1. titanium monosilicide (TiSi) [P4/mmm], same cell size and shape as TiAl: GGA-PBEsol (remark: doubtful) mean Fermi velocity 4.386 10⁵ m/s
2. Mn1 Ru1 W2 [Fm-3m]: rMS-RPBEl (remark: doubtful) mean Fermi velocity 2.920 10⁵ m/s
3. Ag3Cu [Pm-3m]: rev-vdW-DF2 (remark: doubtful) mean Fermi velocity 9.867 10⁵ m/s
4. Al1 In1 Sn2 [P4/mmm]: rev-vdW-DF2 (remark: doubtful) mean Fermi velocity 10.48 10⁵ m/s
5. Ni1 Sn1 [P63/mmc], same cell size and shape as IrSn: BEEF-vdW (remark: doubtful) mean Fermi velocity 5.282 10⁵ m/s
6. BaRhZn2 [R-3m]: r²SCAN (remark: doubtful) mean Fermi velocity 4.131 10⁵ m/s
7. Cu3 Sn1 [I4/mmm]: GGA-PBEsol (remark: doubtful) mean Fermi velocity 9.821 10⁵ m/s
8. Cu1 Ni1 Rh1 Sc1 [F-43m]: GGA-PBEsol mean Fermi velocity 3.003 10⁵ m/s, shear modulus (Hill average) 41.43 GPa, Young's modulus (Hill average) 114.6 GPa, elastic constant C11 181.9 GPa, elastic constant C12 153.4 GPa, elastic constant C44 81.60 GPa
9. Ca1 La1 Ni1 [I4mm]: r²SCAN (remark: doubtful) mean Fermi velocity 2.901 10⁵ m/s
10. Cu1 Ir1 W2 [Cmmm]: r²SCAN (remark: doubtful) mean Fermi velocity 4.735 10⁵ m/s
11. C1 Si1 Sn2 [P3m1]: GGA-PBEsol (remark: doubtful) mean Fermi velocity 3.859 10⁵ m/s
12. B2 MnPd, (110)-plane biaxial strain: +2%, cell clamped out of plane: LDA (remark: not the ground state; doubtful) mean Fermi velocity 4.423 10⁵ m/s
13. B2 CaPd: WC (remark: doubtful) mean Fermi velocity 4.523 10⁵ m/s
14. Sc3 Zr1 [Pm-3m]: LDA (remark: doubtful) mean Fermi velocity 2.225 10⁵ m/s
15. Ge2 Ir1 [P6/mmm]: rVV10 (remark: doubtful) mean Fermi velocity 5.223 10⁵ m/s
16. Al1 Mg3 [Pm-3m]: HSE (remark: doubtful) mean Fermi velocity 10.78 10⁵ m/s
17. Ag1 Ga2 V1 [P4/mmm]: GGA-PBEsol (remark: doubtful) mean Fermi velocity 4.037 10⁵ m/s
18. In1 Ir3 [Pm-3m]: HSE (remark: doubtful) mean Fermi velocity 4.080 10⁵ m/s
19. Zn2AgGa [P4/mmm]: r2SCAN+rVV10 (remark: doubtful) mean Fermi velocity 11.60 10⁵ m/s
20. Mo1 Ni1 Ti2 [P4/mmm]: GGA-PBEsol (remark: doubtful) mean Fermi velocity 2.844 10⁵ m/s
21. indium monobismuthide (InBi) [P4/nmm], (001)-plane biaxial strain: +2.4%, cell clamped out of plane: GGA-PBEsol mean Fermi velocity 6.273 10⁵ m/s, energy relative to the unstrained cell 10.67 meV/atom, mean in-plane stress, positive in tension 2.291 GPa
22. Nb1 Zn1 [P21/m]: AM05 (remark: doubtful) mean Fermi velocity 3.206 10⁵ m/s
23. Ba2 Na1 Sr1 [Cmm2], same cell size and shape as Ba2SrCa: rev-vdW-DF2 (remark: doubtful) mean Fermi velocity 2.826 10⁵ m/s
24. Ag1 Cu1 La1 Sc1 [F-43m]: HSEsol (remark: doubtful) mean Fermi velocity 4.607 10⁵ m/s
25. La1 S2 Sc1 [R3m], same cell size and shape as LaYS2: LDA (VWN) (remark: doubtful) mean Fermi velocity 2.855 10⁵ m/s
26. SrLaPd2 [P4/mmm]: GAM (remark: doubtful) mean Fermi velocity 3.666 10⁵ m/s
27. Rh1 Ru1 Ta2 [P4/mmm]: GGA-PBEsol (remark: doubtful) mean Fermi velocity 3.632 10⁵ m/s
28. Pd1 Ru1 Sc2 [P4/mmm]: BEEF-vdW mean Fermi velocity 4.783 10⁵ m/s
29. Cd1 Ga2 Zr1 [P4/mmm]: HSE (remark: doubtful) mean Fermi velocity 8.308 10⁵ m/s
30. Cu3Pt [Pm-3m]: GGA-PBEsol (remark: doubtful) mean Fermi velocity 4.964 10⁵ m/s
31. Au1 Nb1 [Pmma]: GGA-PBEsol (remark: doubtful) mean Fermi velocity 4.148 10⁵ m/s
32. MgZr [P-3m1]: HSE (remark: doubtful) mean Fermi velocity 3.704 10⁵ m/s